First-principles data

The reaction Hf(NMe2)4 → C8H23HfN4* + H* (by C-H scission; Hf(NMe2)4 = tetrakis(dimethylamido)hafnium) on bare Ru(10-10) surface (0.92 nm² cell) was studied in RPBE//r2SCAN+rVV10 (remark: not checked against measurements; its electronic state is in doubt; r2SCAN+rVV10's magnetism here may be an artefact), where its reaction energy (from the separated reactants to the adsorbed products) equals -1.03 eV. Within rev-vdW-DF2//r2SCAN+rVV10, the reaction Mo(cht)(CO)3 → Mo(cht)(CO)2* + CO* (Mo(cht)(CO)3 = tricarbonyl(cycloheptatriene)molybdenum) at a full inhibitor layer of butanal (bound by butanal → C4H7O* + ½ H2; 4.0 per nm²), less one molecule per cell, on bare W(110) (1.48 nm² cell) (remark: not checked against measurements; a spectator ligand has slipped on or left its metal; the inhibitors move aside, over an unknown barrier) is found to have a reaction energy (from the separated reactants to the adsorbed products) of -2.51 eV. Within r2SCAN+rVV10, the reaction Ru(PhEt)(Et-chd) → Ru(Et-chd)* + PhEt* (Ru(PhEt)(Et-chd) = (1-ethyl-1,4-cyclohexadiene)(ethylbenzene)ruthenium) at a full inhibitor layer of acetylacetone (enol) (bound by Hacac → C5H7O2* + ½ H2; 2.7 per nm²), less one molecule per cell, on bare Cu(111) surface (1.48 nm² cell) (remark: not checked against measurements; the inhibitors move aside, over an unknown barrier) is found to have a reaction energy (from the separated reactants to the adsorbed products) of -0.92 eV. Within r2SCAN+rVV10, the reaction [C6H6N]* + Mo(MeCp)(CO)2(NO) → [C6H6N]Mo(MeCp)(CO)(NO)* + CO (Mo(MeCp)(CO)2(NO) = dicarbonyl(methylcyclopentadienyl)(nitrosyl)molybdenum) at a full inhibitor layer of aniline (bound by aniline → C6H6N* + ½ H2; 4.5 per nm²), less one molecule per cell, on pristine TiN(100) (1.78 nm² cell) (remark: not checked against measurements) is found to have a reaction energy (from the separated reactants to the adsorbed products) of 0.70 eV and a reaction energy (from the separated reactants to the separated products) of 0.97 eV. The reaction Co(CO)3(NO) → Co(CO)2(NO)* + CO at a full inhibitor layer of (dimethylamino)trimethylsilane (bound by SiMe3(NMe2) + H* → SiC3H9* + C2H7N; 0.7 per nm²) on methyl-terminated amorphous SiO2 with residual OH (2.8 Si-CH3 and 1.4 OH per nm²), a model of SiOCH (1.45 nm² cell) was studied in ωB97M-V//r2SCAN+rVV10 (remark: not checked against measurements; its electronic state is in doubt; one patch of a glass that a learned potential made; the slab may have a lower form), where its reaction energy (from the separated reactants to the adsorbed products) equals 0.42 eV and its reaction energy (from the separated reactants to the separated products) equals 0.60 eV. Within r2SCAN+rVV10, the reaction MoCl5 → MoCl4* + Cl* at a full inhibitor layer of (dimethylamino)trimethylsilane (bound by SiMe3(NMe2) → SiC3H9* + C2H6N*; 1.1 per nm²), less one molecule per cell, on Mo(110), with half a layer of O in threefold hollows (2×1) (1.82 nm² cell) (remark: not checked against measurements; other bonds change too) is found to have a reaction energy (from the separated reactants to the adsorbed products) of -4.59 eV. Within optB88-vdW//r2SCAN+rVV10, the reaction Ru(tmm)(CO)3 → Ru(tmm)(CO)2* + CO (Ru(tmm)(CO)3 = tricarbonyl(trimethylenemethane)ruthenium) on clean amorphous HfO2 (1.19 nm² cell) (remark: not checked against measurements; one patch of a glass that a learned potential made) is found to have a reaction energy (from the separated reactants to the adsorbed products) of -0.51 eV, a reaction energy (from the separated reactants to the separated products) of -0.19 eV and a desorption energy of the gaseous product of 0.32 eV. Within optB88-vdW//r2SCAN+rVV10, the reaction Si-H* + Si3H8 → Si-SiH(SiH3)2* + H2 on Si0.5Ge0.5(100)-(2×1), with one H on each dimer atom (1.22 nm² cell) (remark: not checked against measurements; one random arrangement of the alloy) is found to have a reaction energy (from the separated reactants to the adsorbed products) of -0.71 eV, a reaction energy (from the separated reactants to the separated products) of -0.62 eV and a desorption energy of the gaseous product of 0.09 eV. Within HSE06-D3(BJ)//r2SCAN+rVV10, the reaction Ru(tmm)(CO)3 → RuC7H6O3* (in which the surface's O-H bond parts; Ru(tmm)(CO)3 = tricarbonyl(trimethylenemethane)ruthenium) at a full inhibitor layer of aniline (bound by aniline + OH* → C6H6N* + H2O; 3.3 per nm²) on hydroxylated hexagonal La2O3(0001), with 10.0 OH per nm² (1.20 nm² cell) (remark: not checked against measurements; includes a rearrangement of the surface; other bonds change too; the inhibitors move aside, over an unknown barrier; the slab has a lower form; the surface has many forms, and lower ones may exist) is found to have a reaction energy (from the separated reactants to the adsorbed products) of -0.63 eV. Within optB88-vdW//r2SCAN+rVV10, the reaction C4H9S* → C4H8 + SH* at a full inhibitor layer of butanethiol (bound by BuSH → C4H9S* + ½ H2; 5.7 per nm²) on bare Ir(111) surface (1.59 nm² cell) (remark: r2SCAN+rVV10 missed its lab check on layers' densities and losses) is found to have a reaction energy (to the adsorbed products) of 0.77 eV, a reaction energy (to the separated products) of 1.42 eV and a desorption energy of the gaseous product of 0.65 eV. Within optB88-vdW//r2SCAN+rVV10, the reaction Hf(NMe2)4 → Hf(NMe2)3* + NMe2* (Hf(NMe2)4 = tetrakis(dimethylamido)hafnium) at a full inhibitor layer of ethanol (bound by EtOH → C2H5O* + H*; 5.1 per nm²), less one molecule per cell, on clean C54-TiSi2(001) (1.57 nm² cell) (remark: not checked against measurements; the slab has a lower form) is found to have a reaction energy (from the separated reactants to the adsorbed products) of 0.29 eV. Within HSE06-D3(BJ)//r2SCAN+rVV10, the reaction N-H* + CCTBA → N-Co2(CO)6(C6H10·H)* (with further changes of bonds; CCTBA = dicobalt hexacarbonyl tert-butylacetylene) on amorphous Si3N4 surface with 4.3 NH2 nm⁻² and 4.3 NH nm⁻² (1.16 nm² cell) (remark: not checked against measurements; its edge-sharing tetrahedra may be unusually reactive; one patch of a glass that a learned potential made; other bonds change too; the slab has a lower form) is found to have a reaction energy (from the separated reactants to the adsorbed products) of -0.43 eV. Within optB88-vdW//r2SCAN+rVV10, the reaction HfCp(NMe2)3 → C11H22HfN3* + H* (by C-H scission; HfCp(NMe2)3 = (cyclopentadienyl)tris(dimethylamido)hafnium) on adsorbate-free (010) face of NiSi (Miller indices referred to the Pnma cell with b shortest) (1.13 nm² cell) (remark: not checked against measurements; the slab has a lower form) is found to have a reaction energy (from the separated reactants to the adsorbed products) of -1.00 eV. The reaction O-H* + Hf(NMe2)4 → O-Hf(NMe2)3* + HNMe2 (Hf(NMe2)4 = tetrakis(dimethylamido)hafnium) at a full inhibitor layer of butylphosphonic acid (bound by BuPO3H2 + OH* → PC4H10O3* + H2O; 1.4 per nm²), less one molecule per cell, on model native oxide of W: a-WO3, 4.1 OH nm⁻² (1.46 nm² cell) was studied in rev-vdW-DF2//r2SCAN+rVV10 (remark: not checked against measurements; may be too low, as electrons probably enter the slab's coarsely sampled conduction band; one patch of a glass that a learned potential made), where its reaction energy (from the separated reactants to the adsorbed products) equals -2.11 eV and its reaction energy (from the separated reactants to the separated products) equals -1.58 eV. Within optB88-vdW//r2SCAN+rVV10, the reaction C4H12NSi* + H2O → C4H13NOSi + H* at a full inhibitor layer of bis(dimethylamino)dimethylsilane (bound by SiMe2(NMe2)2 + H* → SiC4H12N* + C2H7N; 2.0 per nm²) on amorphous MoO3 with 4.1 OH per nm² (a model of molybdenum's native oxide) (1.46 nm² cell) (remark: r2SCAN+rVV10 missed its lab check on layers' densities and losses; one patch of a glass that a learned potential made) is found to have a reaction energy (from the separated reactants to the separated products) of 1.09 eV. The reaction Ru(tmm)(CO)3 → Ru(tmm)(CO)2* + CO (Ru(tmm)(CO)3 = tricarbonyl(trimethylenemethane)ruthenium) on clean amorphous Al2O3 (1.11 nm² cell) was studied in r2SCAN+rVV10 (remark: not checked against measurements; one patch of a glass that a learned potential made), where its reaction energy (from the separated reactants to the adsorbed products) equals -0.05 eV and its reaction energy (from the separated reactants to the separated products) equals 0.19 eV.